| crystal | space group | method | remark | ΔH_f [eV/atom] |
|---|---|---|---|---|
| Cu2MnGeS2Te2 | C2 | SevenNet-l3i5 (machine-learned potential) | - | -0.25 |
| intermetallic Ba2Ir3Pt | C2/c | DFT-r2SCAN | doubtful | -0.33 |
| La4PdPS2 | P2/m | PET-OMat-S (machine-learned potential) | - | -1.64 |
| manganese iron gallium sulfide Mn2Fe3GaS8 | R-3m | DFT-HSE06 | doubtful | -0.64 |